DFT results

| Compound | Space group | System | Method | Remark | Result |
|---|---|---|---|---|---|
| scheelite-type ScVO4 | I41/a | Zn substituting for Sc, 1 in 10 | r2SCAN+rVV10 | - | ΔE<sub>sub</sub> 8.43 eV |
| La5Cu2Bi | I4/mcm | Y substituting for La (12-fold site), 1 in 20 | DFT-r2SCAN | doubtful: the cells may differ in a second way, such as a distortion that only some of them made, so their differences needn't come from the stated change | ΔE<sub>sub</sub> -0.09 eV |
| Mn4Co8SiGe3 | Pm-3m | - | DFT-PBEsol | - | formation energy -0.33 eV/atom |
| Pb<sub>3</sub>S<sub>4</sub>Sn | Amm2 | Sn<sub>S</sub><sup>0</sup> (next to 3 Pb and 2 Sn), 24-atom cell | TASK | - | total spin magnetic moment of the cell 2 μB; largest atomic spin magnetic moment 0.288 μB |
| CaInNSr | Cmcm | Mg<sub>Ca</sub>, 1 in 8 | DFT-PBEsol | - | ΔE<sub>sub</sub> 0.43 eV |
| HgAlSCl | P3m1 | (11-20) surface, 9.1 Å film | DFT-HSE06 | - | E<sub>vac</sub> − E<sub>CBM</sub> 3.28 eV |
| Ni<sub>3</sub>Pt | I4/mmm | (100)-oriented surface, 3.6 Å film | PBEsol+SOC | doubtful: it includes the strain energy of another functional's geometry | surface energy per unit area 2.47 J m⁻² |
| InLaPo<sub>2</sub> | Amm2 | Cu<sub>i</sub><sup>0</sup>, 24-atom cell, from the pure elements | r2SCAN+D3(BJ)+SOC | doubtful: it includes the strain energy of another functional's geometry | defect formation energy 1.34 eV |
| GeNbTa | Pnma | (001)-oriented surface, 12.7 Å film | DFT-PBEsol | - | E<sub>vac</sub> − E<sub>F</sub> 4.39 eV |
| CN<sub>5</sub>Nb<sub>4</sub>Ta<sub>2</sub> | C2/m | (100)-oriented surface, 16.9 Å film | r2SCAN+SOC | - | E<sub>vac</sub> − E<sub>F</sub> 3.62 eV |
| KHClI | Pm | - | DFT-HSE06 | - | theoretical width of the largest electronic gap close to E<sub>F</sub> 4.880 eV; theoretical energy separation between the highest filled and lowest empty states 4.880 eV |
| CdPbS<sub>4</sub>Sn<sub>2</sub> | Pm | isolated sheet, 2 layers | DFT (LDA) | doubtful | E<sub>vac</sub> − E<sub>F</sub> 3.48 eV |
| AsCNbZr | P-3m1 | V<sub>As</sub><sup>0</sup>, 32-atom cell, from the pure elements | MACE-MPA-0 (machine-learned potential) | - | defect formation energy 2.29 eV |
| KSe<sub>4</sub>TaTl<sub>2</sub> | I-42m | - | DFT-r2SCAN | - | cell length a 7.962 angstrom; length of lattice vector c 8.064 angstrom |
| InLuO<sub>3</sub> | Pnma | (100)-oriented surface, 11.4 Å film | DFT-HSE06 | - | surface energy per unit area 1.34 J m⁻² |
| CuIn<sub>5</sub>Ni<sub>6</sub> | P-6m2 | Pd<sub>Ni</sub>, 1 in 18 | DFT-HSE06 | - | ΔE<sub>sub</sub> -0.71 eV |
| BiSi<sub>2</sub>Ti<sub>5</sub> | Fmmm | Al<sub>Si</sub>, 1 in 8 | DFT-HSE06 | - | electronic DOS in a window of about ±0.4 eV centered on the Fermi energy 0.722 states/eV per atom |
| SZr<sub>2</sub> | P-3m1 | (11-20)-oriented surface, 7.0 Å film | DFT-PBEsol | - | surface energy per unit area 1.83 J m⁻² |
| La<sub>2</sub>O<sub>3</sub>Y | P-3m1 | (11-20)-oriented surface, 10.5 Å film | DFT-PBEsol | - | surface energy per unit area 1.44 J m⁻² |
| CrIrNi | P2<sub>1</sub>/m | (010)-oriented surface, 4.2 Å film | DFT-PBEsol | - | surface energy per unit area 2.67 J m⁻² |
| CGeSi<sub>4</sub>Sn<sub>2</sub> | Pm | - | DFT-PBEsol | - | V/N 20.8 Å³ per atom |
| Hf2SiAsTe2 | - | neutral Hf-on-Te antisite in a sheet, 54-atom cell | TM | - | electronic DOS in a window of about ±0.4 eV centered on the Fermi energy 0.308 states/eV per atom |
| Ag<sub>4</sub>CaSr<sub>3</sub> | P4/mmm | - | SCAN+rVV10 | - | electronic DOS in a window of about ±0.4 eV centered on the Fermi energy 0.674 states/eV per atom |
| VMoRu | P4/nmm | - | DFT-HSE06 | doubtful: it includes the strain energy of another functional's geometry | formation energy -0.20 eV/atom |
| Cr<sub>6</sub>LaS<sub>8</sub> | R-3 | Cl<sub>S</sub> (3-fold site), 1 in 16 | DFT-PBEsol | - | electronic DOS in a window of about ±0.4 eV centered on the Fermi energy 0.436 states/eV per atom |
| GaInS<sub>2</sub> | I4/mcm | - | MACE-MPA-0 (machine-learned potential) | - | formation energy -0.53 eV/atom |
| CaIn<sub>6</sub>Pd<sub>6</sub> | Immm | Au<sub>Pd</sub> (site 2 of 2), 8.33% Au | HSE12s | - | electronic DOS in a window of about ±0.4 eV centered on the Fermi energy 0.384 states/eV per atom |
| PtRh<sub>2</sub> | Pnma | (100)-oriented surface, 5.4 Å film | DFT-r2SCAN | - | electronic DOS in a window of about ±0.2 eV centered on the Fermi energy 2.146 states/eV per atom |
| Ga<sub>2</sub>SSe | R3m | isolated sheet, 1 layer | HSE06@PBE | - | theoretical VBM–CBM gap 3.12 eV |
| CoCu<sub>4</sub>Ni | P3m1 | (11-20)-oriented surface, 6.2 Å film | DFT-r2SCAN | - | E<sub>vac</sub> − E<sub>F</sub> 4.38 eV |
| BaPtIn3 | I4mm | - | DFT-PBEsol | - | electronic DOS in a window of about ±0.2 eV centered on the Fermi energy 0.495 states/eV per atom |
| KNa<sub>2</sub>P | Pmmn | - | DFT-r2SCAN | - | cell length a 4.924 angstrom; lattice constant b 6.468 angstrom; length of lattice vector c 7.026 angstrom |